First-principles data

O vacancy close to the interface of polar 4H-SiC surfaces with nitrided SiO2, nitrided SiO2/4H-SiC(0001) interface 1 (Si face), 3.9 Å into the a-SiO2, site coordinated by 2 Si by TASK (remark: one site in one model; one charge is only metastable; not converged with the cell's size; the same calculation in HSE06 missed its lab check) → position of the +2/0 charge transition level relative to the valence-band maximum of 4H-SiC -0.13 eV